Simulation summary

DFT (r2SCAN) run on Ga-on-As substitution close to the interface of a pseudomorphic In0.5Ga0.5As layer on InP(001), 9.6 Å into the In0.5Ga0.5As from interface 2, at a site bonded to 2 Ga + 2 In (remark: one site in one model; the same calculation in HSE06 missed its lab check) finished: disproportionation energy U_eff for 2 D^q → D^(q+1) + D^(q−1), q = -1 = 0.33 eV
DD-PBE0 on HSE06 geometries run on monoclinic zirconia, Nb_Zr–Si_Zr center, charge 0, spin 1/2, about C1 symmetry, nucleus: Zr with 7 O at 2.03 to 2.31 Å, 3.94 Å from the atom with the most spin (remark: not checked against measurements) finished: quadrupole interaction constant eQV_zz/h for zirconium-91 = 31.0 MHz
optB88-vdW//rev-vdW-DF2 run on loss of one H atom from adsorbed CH3CH2OH to the Ir(111) surface, leaving CH3CHOH* and H*, at a PF3 precoverage of 2.9 per nm², 1.03 nm² cell (remark: not checked against measurements) finished: ΔE_rxn (species adsorbed separately) = -0.20 eV
HSE06-D3(BJ) run on β-Si3N4(0001) with 6.0 OH/nm² and 6.0 NH/nm², band of the O-H stretch of OH bonded to Si (one mode per cell) at the reacting site after the step O-H* + HfCl4 → O-HfCl3* + HCl, 1.5 nm² cell (remark: not checked against measurements; the product may have lower forms) finished: IR intensity per cell with the field normal to the surface = 45 km/mol
optB88-vdW//rev-vdW-DF2 run on Rh(C2H4)/Rh(100) (remark: the same calculation in rev-vdW-DF2 missed its lab check) finished: energy of formation from Rh(s), CH4(g) and H2(g) = 1.58 eV
r2SCAN ΔSCF on r2SCAN+rVV10 geometries run on hydroxyl-terminated wurtzite ZnO(0001) with bridging OH at a surface density of 5.6 nm⁻², surface Zn atom (bonded to 4 O; 1.3 Å below the adsorbate-free surface's top heavy atom; one of 2 alike) beside the adsorbed product of the step OH* + H2S → SH* + H2O, coverage 0.92 per nm² (remark: its lab check passed, but had no case like this; the slab has an unscreened polarization field; the slab's own field lowers the top's lines by roughly 0.2 eV against the substrate's; its calibration, in a metal, may not carry over; the product may have lower forms) finished: binding energy Eb of the zinc 2p3/2 level with respect to the vacuum level of the surface without adsorbates (calibrated to one measured line) = 1024.70 eV
DFT (r2SCAN) run on cuprite cuprous oxide, Na_Cu–Zn_Cu center, charge -1, atom: Zn with 2 O at 2.05 Å and 4 Cu at 2.44 to 2.62 Å, part of the defect finished: QTAIM atomic charge of Zn in the ground state = 0.51 e
harmonic transition-state theory on RPBE//rev-vdW-DF2 run on CH3CH* → CH3* + CH* on the Mo/Si-terminated tetragonal MoSi2(110) surface finished: log10 k_fwd (s⁻¹) at 200 °C = 3.0, log10 k_fwd (s⁻¹) at 300 °C = 4.7, log10 k_fwd (s⁻¹) at 400 °C = 6.0, 300 °C reverse rate constant per site at unit coverages, log10(k/s⁻¹) = 2.0
r2SCAN+rVV10 on rescaled r2SCAN geometries run on RuTi (space group Pm-3m), point defect N_i, under 1 bar of N2, if no compound forms (remark: not checked against measurements) finished: common logarithm of the equilibrium N-to-host atom ratio in solid solution at 400 °C = -2.1, common logarithm of the equilibrium N-to-host atom ratio in solid solution at 800 °C = -2.8
PBE0-D3(BJ) on r2SCAN+rVV10 geometries run on amorphous In2O3 network, reaction In-O + NH3 → In-NH2 + H-O of one molecule with one In-O bond, at one 2.24 Å bond picked as typical, with the attacked In bonded to 6 O, and the leaving O to 4 In at angles of 99°, 100° and 103° to the bond (remark: the same calculation in r2SCAN+rVV10 missed its lab check on reaction energies; a learned potential made the glass; other bonds change too; the search is unsure in glasses with a metal; the attacked bond doesn't fully break; includes a lasting rearrangement of the glass) finished: reaction energy relative to the gas-phase molecule and the pristine glass (negative = exothermic) = 1.59 eV
DFT (r2SCAN) run on an extra Re atom in amorphous Ni55W45, relaxed from the largest voids, mean over sites (remark: a learned potential made the glass) finished: QB(Re) at the TS of the lowest-Ea hop = -0.30 e, Bader volume of Re at the saddle point of the lowest-barrier hop = 16.3 Å3, atomic magnetic moment of Re at the saddle of the minimum-barrier hop = 0 μ_B, nearest-neighbor distance of Re at the saddle point of the lowest-barrier hop = 2.35 angstrom
DFT (r2SCAN) run on amorphous indium gallium zinc oxide with an atomic ratio of In:Ga:Zn = 3:2:1, Zn atom (bonded to 5 O at 1.98 to 2.29 Å), defect-free, quenched sample 5 (remark: such values missed their lab check; a learned potential made the glass) finished: ⁶⁷Zn quadrupole coupling constant (C_Q) = -12.2 MHz, EFG tensor asymmetry = 0.75
HISS run on alpha-quartz SiO2 (space group P3221), P on Si's site next to interstitial H, net spin 1 μB at charge -1 and 0 μB at charge -2, in a metastable form at charge -2 (remark: one charge is never the lowest (negative U); a lower electronic state was found; the pair isn't bound at some charges; one vibration describes it poorly; such values missed their lab check) finished: SHR in charge state -1, from the geometry of charge state -2 = 66, effective phonon frequency ħΩ for charge state -1 in the -1/-2 configuration coordinate diagram = 38 meV, SHR in charge state -2, from the geometry of charge state -1 = 99, effective phonon frequency ħΩ for charge state -2 in the -1/-2 configuration coordinate diagram = 22 meV, emission FWHM at 0 K for hole capture in charge state -2 = 0.61 eV
r2SCAN ΔSCF run on amorphous Ga2O3, Ga atom (neighbours O at 1.93, 1.96, 1.96, 2.01 and 2.23 Å; H at 1.64 Å; nearest metal Ga at 2.90 Å; 1.64 Å from the defect) at interstitial H (charge -1; as H on metal; nearest metals Ga at 1.6 Å, Ga at 2.0 Å, Ga at 2.7 Å, Ga at 2.9 Å and Ga at 2.9 Å) (remark: not checked against measurements; a learned potential made the glass; usually not the lowest form at this charge; without the cell's charged background, about 0.2 eV higher per unit of positive charge) finished: core-electron binding energy shift ΔCEBE of Ga 2p from the Ga mean in the defect-free film = -0.58 eV
r2SCAN+rVV10 with HSE06 band edges run on rhombohedral bismuth selenide (space group R-3m), point defect F_i, in the growth that favours it most, with chemical potentials relative to the elements of -3.2 eV for F (remark: a lower state may be missing; not checked against measurements) finished: formation energy at the VBM for charge state +1 = 1.07 eV, formation energy at the VBM for charge state -1 = 1.55 eV, formation energy with the Fermi level at midgap = 1.15 eV
r2SCAN+rVV10//rev-vdW-DF2 run on atomic F adsorbed on Si-terminated Mo3Si(110) precovered with 14.8 Si per nm², 1.35 nm² cell (remark: the same calculation in rev-vdW-DF2 missed its lab check on clean surfaces; the surface itself rearranges; the layer rearranges into a higher form than its reference, and a lower one may exist; an adsorbed state may be short-lived; the layer has a lower arrangement that the search missed) finished: adsorption energy, with more negative values meaning stronger binding = -4.98 eV, change in E_ads with respect to the pristine surface (positive = less strongly bound) = -0.06 eV